Simulation summary

| Compound | Space group | Theory | Result |
|---|---|---|---|
| Zr2GeN | P6_3/mmc, hexagonal | r2SCAN meta-GGA | crystal density 7.04 g/cm³; energy relative to competing phases 138 meV atom⁻¹; cohesive energy of the solid 6.29 eV/atom; D(EF) 0.39 per eV per atom |
| Tl5Ir3O14 | R-3m | r2SCAN meta-GGA | crystal density 10.80 g/cm³; energy relative to competing phases 1 meV atom⁻¹; cohesive energy of the solid 4.12 eV/atom; D(EF) 0.26 per eV per atom |
| Ag3ReO4Se | P213 | r2SCAN meta-GGA | crystal density 6.22 g/cm³; energy relative to competing phases 51 meV atom⁻¹; cohesive energy of the solid 4.24 eV/atom |
| Sr16Ca8Ti23TeO72 | P1, triclinic | r2SCAN meta-GGA | crystal density 4.80 g/cm³; energy relative to competing phases 30 meV atom⁻¹; cohesive energy of the solid 6.36 eV/atom |
| Cs2Pd9Pt4Rh2Te30 | P-31m, trigonal | r2SCAN meta-GGA | crystal density 7.84 g/cm³; energy relative to competing phases 26 meV atom⁻¹; cohesive energy of the solid 3.41 eV/atom; D(EF) 0.34 per eV per atom |
| MoO(AsO4) | Cc, monoclinic | r2SCAN+U | crystal density 4.22 g/cm³; energy relative to competing phases 21 meV atom⁻¹ |
| YSn2O3Cl | P4/nmm, tetragonal | r2SCAN+rVV10 | crystal density 5.63 g/cm³; energy relative to competing phases 53 meV atom⁻¹; cohesive energy of the solid 5.31 eV/atom |
| MnCr2N3 | P6_322, hexagonal | r2SCAN meta-GGA | crystal density 6.17 g/cm³; energy relative to competing phases 75 meV atom⁻¹; cohesive energy of the solid 4.79 eV/atom; D(EF) 0.18 per eV per atom |
| Cs2PtTe2S | P-1, triclinic | r2SCAN+rVV10 | crystal density 5.73 g/cm³; energy relative to competing phases 27 meV atom⁻¹; cohesive energy of the solid 3.54 eV/atom |
| BaRe2P2 | I4/mmm, tetragonal | r2SCAN meta-GGA | crystal density 9.28 g/cm³; energy relative to competing phases 48 meV atom⁻¹; cohesive energy of the solid 5.41 eV/atom; D(EF) 0.62 per eV per atom |
| Ac2ScAlO6 | R-3, rhombohedral | r2SCAN meta-GGA | crystal density 8.21 g/cm³; energy relative to competing phases 3 meV atom⁻¹; cohesive energy of the solid 6.87 eV/atom |
| Tl2MoO4 | C2, monoclinic | r2SCAN meta-GGA | crystal density 6.91 g/cm³; energy relative to competing phases -85 meV atom⁻¹; cohesive energy of the solid 4.70 eV/atom |
| VWO5 | P4/n, tetragonal | r2SCAN+U+rVV10 | crystal density 5.80 g/cm³; energy relative to competing phases 57 meV atom⁻¹ |
| KB4CN3 | P6_3/mmc, hexagonal | r2SCAN meta-GGA | crystal density 1.88 g/cm³; cohesive energy of the solid 6.27 eV/atom |
| Th4Mg3Si2 | Amm2, orthorhombic | r2SCAN meta-GGA | crystal density 7.36 g/cm³; energy relative to competing phases 195 meV atom⁻¹; cohesive energy of the solid 4.45 eV/atom; D(EF) 0.96 per eV per atom |
| Al4GeSb2Te | I-42m, tetragonal | r2SCAN+rVV10 | crystal density 4.11 g/cm³; energy relative to competing phases 5 meV atom⁻¹; cohesive energy of the solid 3.63 eV/atom |